First-principles data

| compound | space group | method | remark | mixing energy relative to PbO and SrO in the Pbcm structure [meV atom⁻¹] |
|---|---|---|---|---|
| SrPbO2 | #26 | rVV10 | doubtful: the cell and its end members may not have kept one structure | 4.073 |